{"compound": "L12 MnNi3", "system": "+2% uniaxial strain along [001]", "method": "PET-OMat-S (machine-learned potential)", "energy relative to the unstrained cell [meV/atom]": 2.004, "uniaxial stress, positive in tension [GPa]": 2.953}